| crystal | system | theory | remark | result |
|---|---|---|---|---|
| non-crystalline ZrSiO4 | point defect Ge_Si, mean of the individual site values | HSE | this method failed its lab check; a learned potential made the glass | transition level ε(0/-1) measured from the VBM 5.09 eV; transition level ε(0/-1) measured down from the CBM 0.48 eV; transition level ε(-1/-2) measured from the VBM 3.39 eV; transition level ε(-1/-2) measured down from the CBM 2.18 eV; transition level ε(0/-2) measured from the VBM 4.24 eV; transition level ε(0/-2) measured down from the CBM 1.33 eV |
| non-crystalline ZrO2 | point defect Bi_Zr, mean of the individual site values | r²SCAN | the same calculation in HSE06 failed its lab check; a learned potential made the glass | transition level ε(+1/0) measured from the VBM 1.12 eV; transition level ε(0/-1) measured from the VBM 0.89 eV; transition level ε(-1/-2) measured from the VBM 3.88 eV; transition level ε(+1/-1) measured from the VBM 1.01 eV |
| non-crystalline HfSiO4 | point defect Cu_i, mean of the individual site values | HSE | this method failed its lab check; a learned potential made the glass; the carrier often lies away from the defect | transition level ε(+3/+2) measured from the VBM 0.24 eV; transition level ε(+3/+2) measured down from the CBM 5.70 eV |
| amorphous Si2N2O | Ge on Si's site, mean over sites | r²SCAN | the same calculation in HSE06 failed its lab check in oxides; a learned potential made the glass | transition level ε(+1/0) measured from the VBM -0.08 eV; transition level ε(0/-1) measured from the VBM 3.16 eV; transition level ε(-1/-2) measured from the VBM 2.23 eV; transition level ε(0/-2) measured from the VBM 2.70 eV |
| amorphous InGaZnO4 | Re on In's site, mean over sites | HSE | this method failed its lab check; a learned potential made the glass | transition level ε(+3/+2) measured from the VBM 1.76 eV; transition level ε(+3/+2) measured down from the CBM 0.93 eV; transition level ε(+2/+1) measured from the VBM 2.59 eV; transition level ε(+2/+1) measured down from the CBM 0.10 eV |
| non-crystalline SiO2 | point defect Li_i, mean of the individual site values | r²SCAN | the same calculation in HSE06 failed its lab check; a learned potential made the glass | transition level ε(+1/0) measured from the VBM 5.69 eV |
| non-crystalline Ta2O5 | point defect N_i, mean of the individual site values | HSE | this method failed its lab check; a learned potential made the glass | transition level ε(+1/-3) measured from the VBM 2.83 eV; transition level ε(+1/-3) measured down from the CBM 2.05 eV |
| non-crystalline Nb2O5 | point defect Pb_Nb, mean of the individual site values | HSE | this method failed its lab check; a learned potential made the glass | transition level ε(0/-1) measured from the VBM 1.23 eV; transition level ε(0/-1) measured down from the CBM 3.08 eV; transition level ε(-1/-2) measured from the VBM 2.75 eV; transition level ε(-1/-2) measured down from the CBM 1.56 eV; transition level ε(-2/-3) measured from the VBM 1.97 eV; transition level ε(-2/-3) measured down from the CBM 2.35 eV |